With r²SCAN, we obtain for AsGa₃PSb (P3m1, no. 156) (P3m1 order with 25% unlike pairs) an E_f of -0.34 eV/atom.

Calculations on Fe10CoNi (P-1) with LDA (remark: doubtful: it includes the strain energy of another functional's geometry) yield an E_f of 0.09 eV/atom.

With r2SCAN-L, we obtain for TaNb2WSe8 (Imm2) an average DOS within approximately ±0.4 eV of the Fermi level of 0.599 states/eV per atom.

Calculations on TiAsS4 (P2/m) with BEEF-vdW yield a volume of 22.1 Å3/atom.